First-principles data

PBEsol run on YSc₂InN₄ in I4̄m2, (100) facet, d_slab = 11.5 Å finished: surface energy = 1.06 J m-2
PET-OMAD-S (machine-learned potential) run on CsCl-type ruthenium monosilicide, (110) facet, d_slab = 8.3 Å finished: surface energy = 1.80 J m-2
r2SCAN run on Ti₂VC₃ in Immm, (001) facet, d_slab = 9.0 Å (remark: doubtful: it includes the strain energy of another functional's geometry) finished: surface energy = 3.68 J m-2
PBEsol run on Ca₂P in R3̄m, (101̄1) facet, d_slab = 14.2 Å finished: surface energy = 0.57 J m-2